Computed values

HCl* → Cl* + H* on NiSi$_{2}$(111), Si termination, Ni precoverage 15.6 nm⁻², 1.15 nm² cell | rev-vdW-DF2 (remark: not checked against measurements) | ΔE$_{rxn}$ (species adsorbed separately): -0.52 eV